Calculated properties

crystal	case	theory	remark	lower limit of log10 of the uptake rate on oxidised Mo over that on SiO2 (150 °C)	upper limit of log10 of the uptake rate on oxidised Mo over that on SiO2 (150 °C)
amorphous MoO₃ surface (4.1 OH nm⁻²) representing the native oxide on Mo relative to the amorphous SiO₂ surface (4.1 OH nm⁻²)	initial uptake of bis(cyclopentadienyl)ruthenium with no inhibitor, partial pressure of the precursor: 10 Pa	transition-state theory on r2SCAN+rVV10 (no better than guessing on published processes)	this method missed its lab check on sticking probabilities; first steps on ideal surfaces, not a film's selectivity; one patch of a glass that a learned potential made; the limits are for a further step that takes 1 s or no time; the slab has a lower form; this approach missed its lab check on selectivity; uptake on oxidised Mo is rough	8.6	18.2